DFT results

Within RPBE, diffusion of the pair of substitutional Cu and a vacancy on Ru sites along the Σ9 (221)[1-10] symmetric tilt grain boundary in CsCl-type RuAl (remark: not checked against measurements) is found to have a ΔE<sub>seg</sub> (reference: same defect in bulk RuAl, negative = segregation favored) of -0.75 eV.